Q: What does r²SCAN+rVV10 give for monoclinic La$_{2}$CuSe$_{4}$ (space group P2$_{1}$/m, #11)?
A: The La 5d contribution to N(E$_{F}$) in states per eV per La atom is 0.015, the La 4f contribution to N(E$_{F}$) in states per eV per La atom is 0.017, the Cu 3d contribution to N(E$_{F}$) in states per eV per Cu atom is 0.060 and the Se 4p contribution to N(E$_{F}$) in states per eV per Se atom is 0.093.